DFT results

| compound | system | theory | remark | result |
|---|---|---|---|---|
| β-trisilicon tetranitride | Tc_Si, in the q = -1 charge state | r²SCAN | - | QTAIM charge of a single Si atom 3.1 Å away from the defect centre 3.09 e; mean Bader charge per atom for 3 N atoms lying 3.3 Å from the defect center -2.31 e; mean Bader charge per atom for 2 Si atoms lying 3.3 Å from the defect center 3.08 e |
| Si(100)-(2×1), with one H on each dimer atom | surface Si atom (bonded to 3 Si, and to O of the adsorbate; level with the adsorbate-free surface's top heavy atom) beside reacted MeCHO (turned into C2H5O (with H from the slab, on Si)), coverage 0.85 per nm² | r²SCAN on r²SCAN+rVV10 geometries | other products may be lower | ground-state Bader charge of Si 0.87 e; Bader charge on Si in the core-hole state, including the charge of the hole -0.24 e |
| am-SiO2 with a surface F concentration of 4.1 at./nm² | surface Si atom (bonded to 4 O; 2.1 Å below the surface's top heavy atom; one of 2 alike) | r²SCAN on r²SCAN+rVV10 geometries | one small patch, and a learned potential made the glass; the surface is metastable, as it has a lower form | ground-state Bader charge of Si 3.23 e; Bader charge on Si in the core-hole state, including the charge of the hole 3.51 e |
| 4H-carborundum | N_i-H_i pair, 4H host, defect of charge 0 at the C site having 4 Si atoms between 1.88 and 1.90 Å away | r²SCAN | - | mean Bader charge per atom for 2 Si atoms lying 3.1 Å from the defect center 2.71 e; mean Bader charge per atom for 2 C atoms lying 3.1 Å from the defect center -2.73 e; QTAIM charge of a single Si atom 3.4 Å away from the defect centre 2.73 e; QTAIM charge of a single C atom 3.6 Å away from the defect centre -2.74 e; QTAIM charge of a single C atom 3.7 Å away from the defect centre -2.71 e; mean Bader charge per atom for 2 Si atoms lying 4.7 Å from the defect center 2.76 e |